Calculated properties

hydroxylated monoclinic HfO₂(-111) surface (2.3 terminal OH/nm², 2.3 bridging OH/nm²), surface Hf atom (bonded to 6 O, and to O of the adsorbate; 1.8 Å below the adsorbate-free surface's top heavy atom) beside intact adsorbed MeOH, adsorbate coverage of 0.76 per nm² by HSE06 ΔSCF on r2SCAN+rVV10 geometries (remark: its lab check passed, but had no case like this; less sure for a transition metal in a compound) -> Hf 4f7/2 core-level shift with respect to the substrate line 0.19 eV